Simulation summary

Task: estimate the GGA-PBE result for CoNiSi$_2$ (Pmc2$_1$).
Answer: DOS near E$_F$ (about ±0.4 eV) 0.340 states/eV per atom

Q: What does GGA-PBEsol give for V$_\text{Ge}^{0}$ (next to 3 Si and 1 Sn) in Sn$_4$Ge$_3$Si$_5$ (Cm) (36-atom supercell, referenced to the pure elements)?
A: The formation enthalpy is 1.54 eV.

Q: What does PET-OMat-S (machine-learned potential) give for LaIr3 (R-3m)?
A: The formation energy per atom is -0.54 eV atom⁻¹.

Task: estimate the r²SCAN+SOC result for tetragonal WB.
Answer: computed band gap 0.00 eV
Experimentally, WB (I41/amd) has a band gap of 0 eV (a metal, no gap).

Task: estimate the GGA-PBE result for Te$_\text{S}$ in LaCuOS (P4/nmm) (1 out of 8).
Answer: computed max. energy gap near E$_F$ 1.615 eV and computed E$_{LUMO}$ − E$_{HOMO}$ 1.615 eV
As measured, undoped LaCuOS (P4/nmm) has a band gap of 3.1 eV (298 K).

Q: What does rev-vdW-DF2 give for a 2D form of SnPtS$_2$Se$_2$ (P2/m) (number of layers: 1)?
A: The energy of cleavage is 0.30 J m-2.

Q: What does LDA give for the (110) surface of SrN2 (I4/mmm) (13.6 Å film)?
A: The DOS near E$_F$ (about ±0.2 eV) is 0.522 states/eV per atom.

Task: estimate the r²SCAN result for a neutral Fe vacancy in FeCr2O4 (Fd-3m) (28-atom cell) (remark: doubtful).
Answer: DOS near E$_F$ (about ±0.4 eV) 0.179 states/eV per atom and DOS spin polarization near E$_F$ 100 %

Task: estimate the GGA-PBE result for Cd substituting for Ga in GaIn3N4 (P-43m) (1 in 4).
Answer: energy of substitution 2.86 eV

Task: estimate the GGA-PBE result for a neutral Se vacancy in Cd4Se3S (P-43m) (32-atom cell).
Answer: computed max. energy gap near E$_F$ 1.044 eV and computed E$_{LUMO}$ − E$_{HOMO}$ 1.044 eV

Q: What does r²SCANh give for HfSi$_4$C$_5$(1 0 0) surface (I$\bar{4}$) (7.1 Å slab) (remark: doubtful: the step to a band edge, which was taken from another method's bands, may not hold here)?
A: The CBM depth below vacuum is 4.95 eV.

Q: What does PET-MAD-S 1.6 (machine-learned potential) give for ZrTiNb$_2$N$_4$(0 1 0) surface (C2/m) (4.7 Å slab)?
A: The surface energy σ is 2.75 J m-2.